Calculations on Pb₃Sn₂S₃Se₂ [R3m, No. 160] with LDA yield a volume of 25.3 Å³/atom.

With r²SCAN, we obtain for CaZrPd₂ [P4/mmm, No. 123] (remark: without LO-TO splitting) a highest zone-center phonon frequency of 206 cm-1.

With r²SCAN, we obtain for Ni₂Sn₃ [P3̄m1, No. 164] (on the lattice of Ni2In3) a resistivity times mean free path, ρλ (along c) of 9.438 10⁻¹⁶ Ω m².

With GGA-PBEsol, we obtain for WRuCoPt [Pmmm] (remark: without LO-TO splitting) a highest zone-center phonon frequency of 220 cm-1.

With GAM, we obtain for Na₂TlNbO₄ [I4̄2m, No. 121] an elastic Debye temperature of 201.9 K.

Measurements on unstrained BaGeO3 (hexagonal) find a refractive index of 1.678 (at 589 nm, least principal value). Calculations on barium germanate [R3̄, No. 148] (+1% biaxial strain in the (11-20) plane) with HSE06+BSE yield a refractive index at 589 nm with excitons of 2.077.

With r²SCAN, we obtain for LiCdSeCl [R3m] (remark: doubtful) a hole mass (harmonic mean over directions) of 0.393 m_e.

With BEEF-vdW, we obtain for RbAgTe [P4/nmm, No. 129] a lowest optical phonon at the zone centre (negative if imaginary) of 24.94 cm⁻¹.